Simulation summary

| Formula | Space group | System | Functional | Average DOS within approximately ±0.4 eV of the Fermi level [states/eV per atom] |
|---|---|---|---|---|
| Pt9Pd2Zn | P4/mmm | neutral Zn vacancy, 48-atom cell | r²SCAN+SOC | 1.126 |